First-principles data

When La4SbBi3 in Pm-3m is calculated with GGA-PBE, the enthalpy of formation is -1.11 eV per atom.
When CaCO3 in Pnma is calculated with PBEsol+D3(BJ) (remark: doubtful: it includes the strain energy of another functional's geometry), the enthalpy of formation is -2.35 eV per atom. When CaCO3 (Pnma) is measured, the formation enthalpy is -288.4 kcal/mol (aragonite, 298 K).
We ran GGA-PBEsol on Ag3Zn3Ga2 intermetallic in Pmm2 (remark: doubtful: it includes the strain energy of another functional's geometry) and found that its enthalpy of formation is -0.03 eV per atom.
When Ta2W3N5 (tantalum tungsten nitride) in Cm is calculated with r²SCAN, the enthalpy of formation is -0.63 eV per atom.
We ran r²SCAN+rVV10 on Na9Sn4 in Cmcm and found that its enthalpy of formation is -0.25 eV per atom.
When Co2IrSi6 (cobalt iridium silicide) in Immm is calculated with DFT-LDA, the enthalpy of formation is -0.58 eV per atom.
We ran GGA-PBE on Ti2CoAuP2 (titanium cobalt gold phosphide) in Pmn2_1 and found that its enthalpy of formation is -0.69 eV per atom.
When BaIn2 intermetallic in P4/nmm is calculated with PET-OMAD-S (machine-learned potential), the enthalpy of formation is -0.47 eV per atom.